Simulation summary

We ran PBE0 on S-site N (site 4 of 4) in MoSTe [P3m1, No. 156] (25% N substitution) and found that its calculated E$_{gap}$ (HOMO-LUMO) is 0.000 eV.

When a neutral Al monovacancy (site 1 of 2) in ordered In$_{0.5}$Al$_{0.5}$N [P3m1, No. 156] (supercell of 32 atoms) is calculated with r2SCAN0, the calculated E$_{gap}$ (HOMO-LUMO) is 1.494 eV, the total spin magnetic moment of the cell is 2.999 Bohr magnetons and the maximum local spin moment is 0.593 Bohr magnetons.

We ran DFT (PBEsol) on a neutral Ge monovacancy (next to 3 Si and 1 Sn) in Sn$_4$Ge$_3$Si$_5$ [Cm, No. 8] (supercell of 36 atoms) and found that its calculated E$_{gap}$ (HOMO-LUMO) is 0.000 eV.

We ran DFT-LDA on neutral C in an interstitial position in nickel hexathiohypodiphosphate (NiPS$_3$) [C2/m, No. 12] (supercell of 30 atoms) (remark: doubtful: the moment doesn't fit the electron count, so bands are partly filled on this k-mesh) and found that its calculated E$_{gap}$ (HOMO-LUMO) is 0.000 eV.

When Fe-site Co in Fe$_2$BaS$_4$ [P6$_3$, No. 173] (site fraction 1/8) is calculated with DFT (PBE), the calculated E$_{gap}$ (HOMO-LUMO) is 0.000 eV.

When ordered Ga$_{0.6}$Al$_{0.4}$As$_{0.8}$Sb$_{0.2}$ [Cm, No. 8] is calculated with r2SCAN meta-GGA, the calculated E$_{gap}$ (HOMO-LUMO) is 0.118 eV.

When graphite (carbon) [P6$_3$/mmc, No. 194] is calculated with B3LYP, the calculated E$_{gap}$ (HOMO-LUMO) is 0.000 eV.

When Ga-site Si (site 4 of 4) in ordered GaTe$_{0.25}$Se$_{0.75}$ [P3m1, No. 156] (25% Si substitution) is calculated with DFT-LDA, the calculated E$_{gap}$ (HOMO-LUMO) is 0.000 eV.

We ran DFT-LDA on W-site Sb (next to 4 S, 2 Te and 2 W) in ordered WS$_{0.75}$Se$_{0.5}$Te$_{0.75}$ [Pm, No. 6] (25% Sb substitution) and found that its calculated E$_{gap}$ (HOMO-LUMO) is 0.000 eV.

When a neutral In-on-Sb antisite (site 5 of 6) in In2Al5AsSb6 [P1] (28-atom cell) is calculated with DFT-LDA, the calculated E$_{gap}$ (HOMO-LUMO) is 0.000 eV.

When Pb substituting for Bi (site 1 of 2) in GeBi2Te4 [R3m] (under -1.5% of biaxial strain in the (0001) plane (on the ordered crystal's own axes), 1 in 8) is calculated with DFT-LDA, the calculated E$_{gap}$ (HOMO-LUMO) is 0.000 eV.

When Bi-site Pb in BiSbTe$_3$ [R3m, No. 160] (site fraction 1/7) is calculated with rVV10, the calculated E$_{gap}$ (HOMO-LUMO) is 0.000 eV.

When As-site Te (next to 2 Al and 2 In) in AlIn$_2$As$_2$Sb [Imm2, No. 44] (10% Te substitution) is calculated with rev-vdW-DF2, the calculated E$_{gap}$ (HOMO-LUMO) is 0.000 eV.

We ran DFT (PBE) on Nb-site W in NbAsP [C2/m, No. 12] (25% W substitution) and found that its calculated E$_{gap}$ (HOMO-LUMO) is 0.000 eV.

We ran HSE06 hybrid DFT on N substituting for O (site 1 of 4) in HfTi3O8 [P2/m] (12.5% N) and found that its calculated E$_{gap}$ (HOMO-LUMO) is 1.380 eV, its total spin magnetic moment of the cell is 1 Bohr magnetons and its maximum local spin moment is 0.550 Bohr magnetons.

When a neutral Na-on-Sb antisite in NaAg2SbS4 [I-42m] (32-atom cell) is calculated with vdW-DF, the calculated E$_{gap}$ (HOMO-LUMO) is 0.000 eV.

When Hg-site Al in ZnHg$_2$Te$_3$ [C2, No. 5] (site fraction 1/8) is calculated with DFT (PBE), the calculated E$_{gap}$ (HOMO-LUMO) is 0.000 eV.

We ran DFT-LDA on Sb substituting for Mo (next to 3 S and 3 Se) in Mo2S3Se [Pmn21] (12.5% Sb) (remark: doubtful: the moment doesn't fit the electron count, so bands are partly filled on this k-mesh) and found that its calculated E$_{gap}$ (HOMO-LUMO) is 0.000 eV.

When Ba2Sn [Pnma] is calculated with DFT (PBEsol), the calculated E$_{gap}$ (HOMO-LUMO) is 0.000 eV.

We ran r2SCAN meta-GGA on Ga substituting for Sn (site 1 of 2) in Sn3N4 [P31c] (1 in 12) and found that its calculated E$_{gap}$ (HOMO-LUMO) is 0.000 eV.

We ran DFT (PBE) on a neutral W-on-Te antisite in 2H-tungsten(IV) telluride (24-atom simulation cell, +2.4% equibiaxial strain parallel to (0001)) and found that its calculated E$_{gap}$ (HOMO-LUMO) is 0.000 eV.

When a neutral Si monovacancy in SnSi$_2$Ge$_3$ [I-4m2, No. 119] (supercell of 30 atoms) is calculated with DFT (PBEsol), the calculated E$_{gap}$ (HOMO-LUMO) is 0.000 eV.

We ran r2SCAN meta-GGA on Al-site Sn in AlGa$_2$AsSb$_2$ [P3m1, No. 156] (site fraction 1/4) and found that its calculated E$_{gap}$ (HOMO-LUMO) is 0.000 eV.

We ran HSE06 hybrid DFT on a neutral Ga vacancy (site 2 of 3) in InGaN2 [Cm] (36-atom cell) and found that its calculated E$_{gap}$ (HOMO-LUMO) is 0.196 eV, its total spin magnetic moment of the cell is 3 Bohr magnetons and its maximum local spin moment is 0.609 Bohr magnetons.

We ran DFT-LDA on Cd-site vanadium in ordered Cd$_{0.5}$Hg$_{0.5}$S$_{0.5}$Te$_{0.5}$ [P3m1, No. 156] (doped with 25% vanadium, biaxially strained by +0.8% in the ordered crystal's own (0001) plane) (remark: doubtful: the moment doesn't fit the electron count, so bands are partly filled on this k-mesh) and found that its calculated E$_{gap}$ (HOMO-LUMO) is 0.000 eV.

We ran DFT (PBE) on Si$_6$CGe$_5$ [Pmm2, No. 25] and found that its calculated E$_{gap}$ (HOMO-LUMO) is 0.122 eV.

We ran DFT (PBEsol) on Ga-site Pb (next to 4 N) in AlGaNP [P3m1, No. 156] (25% Pb substitution) (remark: doubtful: the moment doesn't fit the electron count, so bands are partly filled on this k-mesh) and found that its calculated E$_{gap}$ (HOMO-LUMO) is 0.000 eV.

We ran DFT-LDA on a neutral In monovacancy (site 3 of 5) in ordered InP$_{0.8}$As$_{0.2}$ [Cm, No. 8] (supercell of 30 atoms) and found that its calculated E$_{gap}$ (HOMO-LUMO) is 0.000 eV.

When Te-site Sb (site 1 of 4) in Te$_4$S$_5$ [P1, No. 1] (25% Sb substitution) is calculated with DFT-LDA, the calculated E$_{gap}$ (HOMO-LUMO) is 0.000 eV.

When Zn-site Au in tetragonal zinc(II) fluoride (site fraction 1/8) is calculated with PBE+D4, the calculated E$_{gap}$ (HOMO-LUMO) is 0.561 eV.

When As-site Ge (site 1 of 4) in Ga$_3$As$_2$Bi [Cm, No. 8] (25% Ge substitution) is calculated with DFT (PBE), the calculated E$_{gap}$ (HOMO-LUMO) is 0.000 eV.

We ran DFT-LDA on MnLiKO$_2$ [C2/m, No. 12] and found that its calculated E$_{gap}$ (HOMO-LUMO) is 0.000 eV.